Computed values

DD-PBE0 on HSE06 geometries run on monoclinic zirconia (P2₁/c), Cl replacing O next to Nb replacing Zr, charge +1, spin 1/2, on the O site with 3 Zr at a mean 2.09 Å, about C1 symmetry, nucleus: O with 1 Nb at 2.03 Å and 3 Zr at 2.16 to 2.29 Å, 2.03 Å from the atom with the most spin finished: isotropic ¹⁷O hyperfine coupling a = -1.26 MHz, axial ¹⁷O hyperfine coupling b (A∥ = a + 2b) = -8.09 MHz, quadrupole coupling eQVzz/h of ¹⁷O = -1.01 MHz, net spin on the atom (in its Voronoi cell) = 0.057 electrons
r2SCAN on HSE06 geometries run on corundum (alumina), Hf replacing Al next to Zr replacing Al, charge +1, spin 1/2, about C3 symmetry, nucleus: O with 3 Al at 1.85 to 2.01 Å and 1 Hf at 2.00 Å, 4.04 Å from the atom with the most spin, mean of 3 alike (remark: in a test radical the isotropic part was over 25% off the all-electron value) finished: isotropic ¹⁷O hyperfine coupling a = -1.96 MHz, axial ¹⁷O hyperfine coupling b (A∥ = a + 2b) = -1.62 MHz
hybrid DFT (HSE06) run on monoclinic HfO2 (P21/c), Ba on Hf's site next to interstitial H, charge 0, spin 1/2, about C1 symmetry, nucleus: O with 3 Hf at 2.00 to 2.88 Å, 1 O at 2.04 Å and 1 Ba at 2.44 Å, 2.04 Å from the atom with the most spin (remark: this charge is never the stable one) finished: isotropic ¹⁷O hyperfine coupling a = -67.8 MHz, axial ¹⁷O hyperfine coupling b (A∥ = a + 2b) = -72.0 MHz, quadrupole coupling eQVzz/h of ¹⁷O = -6.28 MHz, field-gradient asymmetry η = 0.36, net spin on the atom (in its Voronoi cell) = 0.425 electrons, net s spin on the atom (in its PAW sphere) = 0.011 electrons
PBEsol on HSE06 geometries run on HZO (Pc), C replacing O next to W replacing Hf, polar orthorhombic phase, Hf and Zr in alternate (001) planes, charge -1, spin 1/2, on the O site with 1 Hf and 2 Zr at a mean 2.11 Å, about C1 symmetry, nucleus: O with 1 W at 2.02 Å, 1 Zr at 2.15 Å and 1 Hf at 2.16 Å, 2.02 Å from the atom with the most spin finished: isotropic ¹⁷O hyperfine coupling a = 1.45 MHz, axial ¹⁷O hyperfine coupling b (A∥ = a + 2b) = -4.79 MHz, quadrupole coupling eQVzz/h of ¹⁷O = 2.23 MHz, net spin on the atom (in its Voronoi cell) = 0.049 electrons